RPBE run on Sn at the Σ13 (431)[-111] symmetric tilt grain boundary in bcc Mo, one solute atom per 1.01 nm² (remark: the same calculation in r2SCAN missed its lab check) finished: segregation energy from a substitutional site in bulk Mo (negative if bound) (most stable site) = -0.75 eV